With HSE06, we obtain for orthorhombic MoTiN in Pmn21 a calculated energy band gap of 0.00 eV. Calculations on orthorhombic RhIrCa in Imma with HSE06 yield a calculated energy band gap of 0.00 eV. With HSE06, we obtain for rhombohedral ZrSc2CaO6 in R3 (sheared by +1.2% between the [11-20] and [0001] axes) a calculated energy band gap of 6.12 eV. With r2SCAN-L, we obtain for tetragonal IrTa in P4/mmm a calculated energy band gap of 0.00 eV. Calculations on tetragonal Ru2SrGeAs in I4mm (biaxially strained by +3% in the (001) plane, cell otherwise fixed) with HISS yield a calculated energy band gap of 0.00 eV. With r2SCAN, we obtain for V2MoN3 in R32 (on the lattice of Ta2MoN3) a calculated energy band gap of 0.00 eV. With MGGAC, we obtain for Ga2AlSb3 in Pmm2 a calculated energy band gap of 1.39 eV. With HSE06, we obtain for tetragonal CdBeGeS4 in I-4 a calculated energy band gap of 3.36 eV. Calculations on rhombohedral GaIn3Se2S2 in R3m (under 6 GPa) with HSE06+D3(BJ) yield a calculated energy band gap of 1.50 eV. With HISS, we obtain for cubic CuNi4Sc in F-43m (under 6 GPa) a calculated energy band gap of 0.00 eV. With r2SCAN, we obtain for trigonal TlMgO6I in P312 (under 12 GPa) a calculated energy band gap of 1.45 eV. With HSE06+D3, we obtain for monoclinic C3IN in P21/m (under 1.5 GPa) a calculated energy band gap of 3.96 eV. Calculations on rhombohedral ScK3Cl6 in R-3 with PBEsol yield a calculated energy band gap of 4.25 eV. With HSE06, we obtain for AgAuAl2O4 in P-6m2 (+3% uniaxial strain along [0001]) a calculated energy band gap of 1.30 eV. With LDA, we obtain for cubic PtIr4Ti in F-43m a calculated energy band gap of 0.00 eV. With PBEsol, we obtain for tetragonal PbCa4Te5 in I4/mmm (under 1 GPa) a calculated energy band gap of 1.21 eV. With DD-r2SCANH, we obtain for monoclinic PbAuAgO2 in C2/c a calculated energy band gap of 1.90 eV. Calculations on tetragonal CuLi2 in I4/mmm with HSE12s yield a calculated energy band gap of 0.00 eV. Calculations on orthorhombic Ir2Y2Mg in Immm (under 1.5 GPa) with PBEsol yield a calculated energy band gap of 0.00 eV. With PBEsol, we obtain for hexagonal SrKSb in P63/mmc a calculated energy band gap of 0.46 eV. With B3LYP, we obtain for tetragonal ZnMgO2 in P-4m2 a calculated energy band gap of 3.87 eV. In experiments on Mg0.5Zn0.5O (alloy), the band gap is 4.5 eV (film). With HSE06, we obtain for cubic PtZnAs in F-43m a calculated energy band gap of 0.00 eV. Calculations on LiC2N2Br in C2/m with TASK yield a calculated energy band gap of 5.98 eV. With HSE06, we obtain for tetragonal InZnTiHf in P4mm (+2.4% (001) biaxial strain) a calculated energy band gap of 0.00 eV.